DFT results

crystal, case, theory, remark, result
"HO2⁻-mediated cleavage of the Si-N bond of the silicon nitride cluster model Si(NH2)2F-N(SiH3)2 in water, the O-O bond of HO2⁻ staying intact", "3 extra explicit H2O, [etchant] = 1 M, associative pathway", ωB97M-V/SMD//B3LYP-D4, "this method missed its lab check; the change with temperature is unreliable; probably overstates the barrier, as another protonated group would leave first; ωB97M-V's Si-N barriers are far below those from measured etch rates", "Gibbs free energy barrier at 80 °C (largest rise from the reactants or any preceding minimum) 76.6 kJ mol⁻¹; log₁₀(k_TST/s⁻¹) per bond (80 °C, [etchant] = 1 M) 1.5"
"aqueous scission of the Si-Si bond in SiHF-Si by water, assisted by H3PO4, on the edge of a 10-atom silicon cage terminated with H, a cluster model of Si (100)", "3 extra explicit H2O, [etchant] = 1 M, associative pathway", ωB97M-V/SMD//B3LYP-D4, this method missed its lab check; the change with temperature is unreliable, "Gibbs free energy barrier at 80 °C (largest rise from the reactants or any preceding minimum) 102.8 kJ mol⁻¹; log₁₀(k_TST/s⁻¹) per bond (80 °C, [etchant] = 1 M) -2.3; Gibbs free energy barrier at 160 °C (largest rise from the reactants or any preceding minimum) 120.7 kJ mol⁻¹; log₁₀(k_TST/s⁻¹) per bond (160 °C, [etchant] = 1 M) -1.6"
aqueous etch step in which HF and H3O⁺ together break the Si-O bond of the Sn-silicate cluster SiF3-OSn(OH)3, "microsolvated by 3 additional H2O, c(preassociated etchant) = 1 mol/L, associative path", ωB97M-V/SMD//B3LYP-D4, "this method missed its lab check; the change with temperature is unreliable; the metal has fewer neighbors than in many solids, so may react far more easily than its film; the metal may hold too few waters; forms with a further bridge, which can be much lower, were left out", Gibbs free energy barrier at 80 °C (largest rise from the reactants or any preceding minimum) 30.6 kJ mol⁻¹; log10 of the Eyring rate constant per bond (s⁻¹) at 80 °C and 1 M preassociated etchant 8.3
wet-etch reaction in which liquid water breaks the Ge-Ge bond of germanium modeled as a Ge(GeH3)(OH)2-GeH3 cluster, "associative mechanism, in pure water, 4 extra water molecules treated explicitly", ωB97M-V/SMD//B3LYP-D4, this method missed its lab check; the change with temperature is unreliable; ωB97M-V's barriers for Ge and SiGe are far above those from measured etch rates, Gibbs free energy barrier at 80 °C (largest rise from the reactants or any preceding minimum) 145.7 kJ mol⁻¹; log10 of the pseudo-first-order Eyring rate constant per bond in s⁻¹ at 80 °C in pure water -8.7; Gibbs free energy barrier at 160 °C (largest rise from the reactants or any preceding minimum) 162.8 kJ mol⁻¹; log10 of the pseudo-first-order Eyring rate constant per bond in s⁻¹ at 160 °C in pure water -6.7
"aqueous oxidation of the Si-H bond of SiH-H on an edge of a ten-atom cage cut from silicon and capped with H, as on a (100) face (a cluster model of silicon) by H2SO5", "3 extra waters included explicitly, relative to the preassociated etchant at 1 M, single-step oxidation path", ωB97M-V/SMD//B3LYP-D4, "this method missed its lab check; the change with temperature is unreliable; B3LYP-D4 and ωB97M-V disagree, so the saddle may be misplaced; probably too high, as this functional overestimates saddles with a long O-O bond", Gibbs free energy barrier at 80 °C (largest rise from the reactants or any preceding minimum) 149.8 kJ mol⁻¹; log10 of the Eyring rate constant per bond (s⁻¹) at 80 °C and 1 M preassociated etchant -9.3; Gibbs free energy barrier at 130 °C (largest rise from the reactants or any preceding minimum) 158.8 kJ mol⁻¹; log10 of the Eyring rate constant per bond (s⁻¹) at 130 °C and 1 M preassociated etchant -7.6
"the aqueous cleavage of the Si-H bond of Si-H at a corner of a ten-atom cage cut from silicon and capped with H, as on a (111) face (a cluster model of silicon) by NH2O⁻", "3 further explicit waters, etchant at 1 mol/L, associative path", ωB97M-V/SMD//B3LYP-D4, this method missed its lab check; the change with temperature is unreliable, "Gibbs free energy barrier at 80 °C (largest rise from the reactants or any preceding minimum) 112.6 kJ mol⁻¹; log₁₀(k_TST/s⁻¹) per bond (80 °C, [etchant] = 1 M) -3.8"
"Si-N bond breaking by H3PO4 + H3O⁺ (aqueous, SiO_xN_y cluster model Si(OSiH3)(NH2)2-NHSiH3)", "microsolvated by 3 additional H2O, c(preassociated etchant) = 1 mol/L, associative path", ωB97M-V/SMD//B3LYP-D4, "this method missed its lab check; the change with temperature is unreliable; probably overstates the barrier, as another protonated group would leave first; ωB97M-V's Si-N barriers are far below those from measured etch rates", Gibbs free energy barrier at 80 °C (largest rise from the reactants or any preceding minimum) 38.5 kJ mol⁻¹; log10 of the Eyring rate constant per bond (s⁻¹) at 80 °C and 1 M preassociated etchant 7.2; Gibbs free energy barrier at 160 °C (largest rise from the reactants or any preceding minimum) 40.8 kJ mol⁻¹; log10 of the Eyring rate constant per bond (s⁻¹) at 160 °C and 1 M preassociated etchant 8.0
"Ga–N bond scission in GaCl2(H2O)-NHGa(OH)2(H2O), a molecular model of GaN, via acidic hydrolysis with H3O⁺ in water", "1 M etchant, +3 explicit H2O, hydrolytic cleavage", ωB97M-V/SMD//B3LYP-D4, "this method missed its lab check; the change with temperature is unreliable; the metal has fewer neighbors than in many solids, so may react far more easily than its film; the metal may hold too few waters; ωB97M-V's barriers on metals are below measured ones; forms with a further bridge, which can be much lower, were left out", "Gibbs free energy barrier at 80 °C (largest rise from the reactants or any preceding minimum) 71.7 kJ mol⁻¹; log₁₀(k_TST/s⁻¹) per bond (80 °C, [etchant] = 1 M) 2.3; Gibbs free energy barrier at 160 °C (largest rise from the reactants or any preceding minimum) 87.8 kJ mol⁻¹; log₁₀(k_TST/s⁻¹) per bond (160 °C, [etchant] = 1 M) 2.4"
"aqueous F⁻/NH4⁺ cleavage of the Ge–Ge bond in GeH(GeH3)2–GeH3, a cluster model for germanium", "direct reaction with 1 M pre-associated etchant without forming an adduct, 3 extra explicit solvent waters", ωB97M-V/SMD//B3LYP-D4, this method missed its lab check; the change with temperature is unreliable; ωB97M-V's barriers for Ge and SiGe are far above those from measured etch rates, Gibbs free energy barrier at 80 °C (largest rise from the reactants or any preceding minimum) 167.8 kJ mol⁻¹; log10 of the Eyring rate constant per bond (s⁻¹) at 80 °C and 1 M preassociated etchant -12.0
"reaction [Ga(OH)3–OSi(OH)3]⁻(aq) + H3PO4(aq) (Ga–O cleavage, Ga silicate cluster model)", "microsolvated by 3 extra waters, 1 mol/L etchant, metal binds the entering ligand first", ωB97M-V/SMD//B3LYP-D4, "this method missed its lab check; the change with temperature is unreliable; the metal has fewer neighbors than in many solids, so may react far more easily than its film; the metal may hold too few waters; ωB97M-V's barriers on metals are below measured ones; forms with a further bridge, which can be much lower, were left out", "Gibbs free energy barrier at 80 °C (largest rise from the reactants or any preceding minimum) 37.2 kJ mol⁻¹; log₁₀(k_TST/s⁻¹) per bond (80 °C, [etchant] = 1 M) 7.4; Gibbs free energy barrier at 160 °C (largest rise from the reactants or any preceding minimum) 38.4 kJ mol⁻¹; log₁₀(k_TST/s⁻¹) per bond (160 °C, [etchant] = 1 M) 8.3"
Si-C bond breaking by F⁻ in the water-solvated SiF3-CH3 cluster model of a low-dielectric-constant organosilicate, "6 extra explicit H2O, [etchant] = 1 M, associative pathway", ωB97M-V/SMD//B3LYP-D4, this method missed its lab check; the change with temperature is unreliable, "Gibbs free energy barrier at 80 °C (largest rise from the reactants or any preceding minimum) 124.9 kJ mol⁻¹; log₁₀(k_TST/s⁻¹) per bond (80 °C, [etchant] = 1 M) -5.6"
In–P bond cleavage in In(OH)2(H2O)-PH2 (a cluster model of InP) by HF in aqueous solution, "1 further explicit water, 1 mol/L etchant, metal-first pathway (the new group binds the metal first)", ωB97M-V/SMD//B3LYP-D4, "this method missed its lab check; the change with temperature is unreliable; the metal has fewer neighbors than in many solids, so may react far more easily than its film; the metal may hold too few waters; ωB97M-V's barriers on metals are below measured ones", "Δ‡G at 80 °C (greatest increase from the reactants or any preceding local minimum, counting those off the path) 95.5 kJ mol⁻¹; log₁₀(k_TST/s⁻¹) per bond (80 °C, [etchant] = 1 M) -1.3"
HF2⁻-induced splitting of Ge(OH)3-OGe(OH)3 (GeO2 model cluster) at its Ge–O bond under aqueous conditions, "no additional explicit waters, 1 M etchant, associative pathway", ωB97M-V/SMD//B3LYP-D4, this method missed its lab check; the change with temperature is unreliable; the vibrations don't confirm a saddle; with so few waters the barrier may be far off, "Gibbs free energy barrier at 80 °C (largest rise from the reactants or any preceding minimum) 33.0 kJ mol⁻¹; log₁₀(k_TST/s⁻¹) per bond (80 °C, [etchant] = 1 M) 8.0"
the aqueous cleavage of the Si-Ge bond of SiH(GeH3)(OH)-GeH3 (a cluster model of SiGe) by HF with H3O⁺, "3 further explicit waters, etchant at 1 mol/L, its parts already together, associative path", ωB97M-V/SMD//B3LYP-D4, this method missed its lab check; the change with temperature is unreliable; ωB97M-V's barriers for Ge and SiGe are far above those from measured etch rates, Gibbs free energy barrier at 80 °C (largest rise from the reactants or any preceding minimum) 101.0 kJ mol⁻¹; log10 of the Eyring rate constant per bond (s⁻¹) at 80 °C and 1 M preassociated etchant -2.1
"aqueous cleavage of the Si-O bond of Si-OH at a corner of the cube Si8O12, whose other corners bear H (a cluster model of SiO2) by water", "associative mechanism, in pure water, 3 extra water molecules treated explicitly", ωB97M-V/SMD//B3LYP-D4, this method missed its lab check; the change with temperature is unreliable, Gibbs free energy barrier at 80 °C (largest rise from the reactants or any preceding minimum) 108.4 kJ mol⁻¹; log10 of the pseudo-first-order Eyring rate constant per bond in s⁻¹ at 80 °C in pure water -3.2; Gibbs free energy barrier at 160 °C (largest rise from the reactants or any preceding minimum) 124.4 kJ mol⁻¹; log10 of the pseudo-first-order Eyring rate constant per bond in s⁻¹ at 160 °C in pure water -2.0
OH⁻-induced splitting of Si(OSiH3)F2-OSiH3 (SiO2 model cluster) at its Si–O bond under aqueous conditions, "no additional explicit waters, 1 M etchant, associative pathway", ωB97M-V/SMD//B3LYP-D4, this method missed its lab check; the change with temperature is unreliable; with so few waters the barrier may be far off, "Gibbs free energy barrier at 80 °C (largest rise from the reactants or any preceding minimum) 71.9 kJ mol⁻¹; log₁₀(k_TST/s⁻¹) per bond (80 °C, [etchant] = 1 M) 2.2"